crystal  symmetry  case  functional  calculated electronic band gap [eV]
Mg2Hg5Se2Te5  R3m  on the lattice of Mg2Cd5Se2Te5  HSE06  0.00
In2Al5As6P  R3m, #160  -  GW (G0W0 from HSE06)  1.84